Computed values

BiSbTe3 [No. 10], tin dopant on a tellurium site, ordered-alloy host, defect on the 2n Wyckoff position with 1 Sb and 2 Bi neighbours (mean distance 3.04 Å), growth extreme that favours the defect, μ_Sn − μ_Sn(elemental) = -0.35 eV, μ_Te − μ_Te(elemental) = -0.22 eV | r2SCAN+rVV10 with HSE06 band edges (remark: an unsure finite-size correction; not checked against measurements) | formation energy with Fermi level at valence band top (charge -2): 1.84 eV | formation energy with Fermi level in mid gap: 1.23 eV
rhombohedral LaAlO3, interstitial gold atom, each chemical potential set to the energy per atom of the pure element | HSE06 (remark: a lower state may be missing; the guest may have taken a host atom's site; not converged with the cell's size; not checked against measurements) | formation energy with Fermi level at valence band top (charge -1): 14.45 eV
1T-HfS2, barium dopant on a hafnium site, dopant-favourable growth limit, (Δμ_Ba, Δμ_Hf) = (-5.23, -5.1) eV with respect to the elements | r2SCAN+rVV10 with HSE06 band edges (remark: not checked against measurements) | formation energy with Fermi level at valence band top (charge +2): 1.91 eV | formation energy with Fermi level at valence band top (charge +1): 3.02 eV | formation energy with Fermi level at valence band top (charge 0): 3.17 eV | formation energy with Fermi level in mid gap: 3.17 eV
ZnTe (zinc telluride), interstitial chromium atom, dopant-favourable growth limit, μ_Cr − μ_Cr(elemental) = 0 eV | r2SCAN+rVV10 with HSE06 band edges (remark: a lower state may be missing; the guest may have taken a host atom's site; not checked against measurements) | formation energy with Fermi level at valence band top (charge -1): 4.48 eV
luzonite Ga0.75Al0.25As, interstitial molybdenum atom, ordered alloy, at the chemical-potential limit that minimizes the defect formation energy, μ_Mo = -0.13 eV referenced to the element | r2SCAN with HSE06 band edges (remark: a lower state may be missing; the defect may not keep this charge in a larger cell; not checked against measurements) | formation energy with Fermi level at valence band top (charge -1): 6.02 eV
ordered Ga0.875Al0.125As [No. 216], interstitial copper atom, ordered alloy, at the chemical-potential limit that minimizes the defect formation energy, μ_Cu = 0 eV referenced to the element | r2SCAN with HSE06 band edges (remark: a lower state may be missing; the guest may have taken a host atom's site; not checked against measurements) | formation energy with Fermi level at valence band top (charge -1): 3.79 eV
ordered PbZr0.5Ti0.5O3 [No. 160], interstitial iron atom, dopant-favourable growth limit, μ_Fe − μ_Fe(elemental) = -0.53 eV | r2SCAN with HSE06 band edges (remark: a lower state may be missing; the defect may not keep this charge in a larger cell; not checked against measurements) | formation energy with Fermi level at valence band top (charge +6): -5.92 eV
ordered In0.25Al0.75As [No. 215], iron dopant on an aluminum site, chemically ordered alloy, growth conditions giving the lowest formation energy, Δμ(Fe) = -0.04 eV, Δμ(Al) = -1.07 eV with respect to elemental Fe and Al | r2SCAN with HSE06 band edges (remark: not converged with the cell's size; not checked against measurements) | formation energy with Fermi level at valence band top (charge +1): 1.00 eV
ordered Ga0.25Al0.75P [No. 215], magnesium dopant on a gallium site, chemically ordered alloy, growth conditions giving the lowest formation energy, Δμ(Mg) = -1.25 eV, Δμ(Ga) = -0.86 eV with respect to elemental Mg and Ga | r2SCAN with HSE06 band edges (remark: not checked against measurements) | formation energy with Fermi level at valence band top (charge -1): 1.79 eV | formation energy with Fermi level in mid gap: 0.64 eV
ordered Hf0.5Zr0.5O2 [No. 4], rhenium dopant on a zirconium site, chemically ordered alloy, growth conditions giving the lowest formation energy, Δμ(Re) = 0 eV, Δμ(Zr) = -6.31 eV with respect to elemental Re and Zr | r2SCAN with HSE06 band edges (remark: not checked against measurements) | formation energy with Fermi level at valence band top (charge -3): 15.03 eV | formation energy with Fermi level at valence band top (charge -4): 19.89 eV | formation energy with Fermi level in mid gap: 1.21 eV
cuprite Cu2O, interstitial palladium atom, dopant-favourable growth limit, μ_Pd − μ_Pd(elemental) = -0.4 eV | r2SCAN with HSE06 band edges (remark: a lower state may be missing; not checked against measurements) | formation energy with Fermi level at valence band top (charge 0): 2.61 eV | formation energy with Fermi level at valence band top (charge -1): 3.91 eV
ferroelectric SrBi2Ta2O9, phosphorus dopant on a bismuth site, dopant-favourable growth limit, (Δμ_P, Δμ_Bi) = (-3.95, 0) eV with respect to the elements | r2SCAN with HSE06 band edges (remark: not checked against measurements) | formation energy with Fermi level at valence band top (charge +2): -2.24 eV | formation energy with Fermi level at valence band top (charge +1): 0.62 eV | formation energy with Fermi level at valence band top (charge 0): 3.45 eV | formation energy with Fermi level in mid gap: 1.53 eV
ordered In0.5Al0.5P [No. 115], ruthenium dopant on an aluminum site, dopant-favourable growth limit, (Δμ_Ru, Δμ_Al) = (-0.72, -0.82) eV with respect to the elements | r2SCAN with HSE06 band edges (remark: not checked against measurements) | formation energy with Fermi level at valence band top (charge +3): 2.13 eV | formation energy with Fermi level at valence band top (charge +2): 1.58 eV | formation energy with Fermi level at valence band top (charge +1): 1.49 eV | formation energy with Fermi level at valence band top (charge 0): 2.38 eV | formation energy with Fermi level at valence band top (charge -1): 3.83 eV | formation energy with Fermi level at valence band top (charge -2): 6.00 eV
Si2CN4 [No. 41], interstitial chromium atom, at Δμ(Cr) = -1.75 eV vs. the element | r2SCAN with HSE06 band edges (remark: a lower state may be missing; the host itself is unstable; the chemical potentials are unsure; not checked against measurements) | formation energy with Fermi level at valence band top (charge +1): 0.97 eV | formation energy with Fermi level at valence band top (charge 0): 3.96 eV | formation energy with Fermi level at valence band top (charge -1): 7.73 eV | formation energy with Fermi level at valence band top (charge -2): 12.27 eV | formation energy with Fermi level in mid gap: 3.86 eV
MgZnO2 [Pmc21], Cr on Mg's site, an ordered alloy, in the growth that favours it most, with chemical potentials relative to the elements of -1.46 eV for Cr and -2.66 eV for Mg | r2SCAN with HSE06 band edges (remark: the host itself is unstable; the chemical potentials are unsure; an unsure finite-size correction; not checked against measurements) | formation energy with Fermi level at valence band top (charge +3): -3.79 eV
MgAl2O4 spinel, cerium dopant on an aluminum site, at chemical potentials of 0 eV (Ce) and 0 eV (Al) with respect to the elemental reference phases | r2SCAN with HSE06 band edges (remark: not converged with the cell's size; the defect may not keep this charge in a larger cell; not checked against measurements) | formation energy with Fermi level at valence band top (charge -2): 17.61 eV